DFT results

triclinic AuSeO₃ in #2 by optB86b-vdW => volume 15.7 Å³ per atom
cubic barium ruthenium tantalum oxide (Ba₂RuTaO₆) in #225 by DFT (r2SCAN) => volume 13.3 Å³ per atom
monoclinic EuMg₃(BF₄)₈ in #12 by r2SCAN+rVV10 => volume 11.2 Å³ per atom
PbCu16Cd8Si7Te8S24 in Cm by r2SCANh => volume 21.5 Å³ per atom